Compound & Space group & Case & Functional & Result \\
\hline
Na$_{3}$ReH$_{6}$ & Fm$\bar{3}$m & - & PET-OMat-S (machine-learned potential) & lowest zone-centre optic mode frequency (negative when imaginary) -250.9 cm^-1 \\
Sr$_{5}$Cu & P4/mmm & - & HSE06 & lowest zone-centre optic mode frequency (negative when imaginary) 26.06 cm^-1 \\
Sc$_{2}$YAlN$_{4}$ & Cm & - & PET-OMAD-S+D3(BJ) (machine-learned potential) & lowest zone-centre optic mode frequency (negative when imaginary) 187.3 cm^-1 \\
LiIr$_{2}$AgO$_{6}$ & R3 & - & MACE-MPA-0 (machine-learned potential) & lowest zone-centre optic mode frequency (negative when imaginary) 72.93 cm^-1 \\
Li$_{4}$UO$_{5}$ & I4/m & +1.5% isotropic strain within the (001) plane & PBEsol & lowest zone-centre optic mode frequency (negative when imaginary) 151.7 cm^-1; mean high-frequency relative permittivity 4.277; n$_{avg}$ (long-wavelength limit, mean over directions) 2.068; birefringence n$_{∥}$ − n$_{⊥}$ relative to the optic axis 0.077 \\
Sr4PbSe5 & I4/mmm & - & SevenNet-l3i5 (machine-learned potential) & lowest zone-centre optic mode frequency (negative when imaginary) 27.75 cm^-1 \\
Mg2LuAu2Ga2 & R-3m & - & PET-OMat-S (machine-learned potential) & lowest zone-centre optic mode frequency (negative when imaginary) 59.93 cm^-1 \\
LiCrTe$_{2}$ & P$\bar{3}$m1 & - & PBEsol & lowest zone-centre optic mode frequency (negative when imaginary) 114.1 cm^-1 \\